r2SCAN meta-GGA run on Sc3HfC2S2 (P3m1), substitutional P impurity at the S site (next to 3 Hf and 3 Sc), 1 in 8 finished: a-axis lattice constant = 3.437 Å, lattice parameter c = 11.93 Å, mean dopant-site bond length (CN = 6) = 2.645 Å, atomic volume change ΔΩ/Ω0 = 0.379 %
r2SCAN meta-GGA run on IrBiO4 (P-1) finished: a-axis lattice constant = 4.813 Å, b = 5.327 Å, lattice parameter c = 6.469 Å
r2SCAN meta-GGA run on CaRu2Ga5 (C2/m) finished: a-axis lattice constant = 10.88 Å, lattice parameter c = 3.443 Å, calculated density = 7.056 g/cm^3, average distance from each atom to its closest neighbor = 2.575 Å, mean Ca–neighbor distance (20 nearest neighbors) = 3.465 Å
r2SCAN meta-GGA run on Ba5Nb4O15 (P-3m1), Al substituting for Nb (3-fold site), 1 in 4 finished: a-axis lattice constant = 5.731 Å, lattice parameter c = 11.87 Å, mean dopant-site bond length (CN = 3) = 1.866 Å, atomic volume change ΔΩ/Ω0 = -2.280 %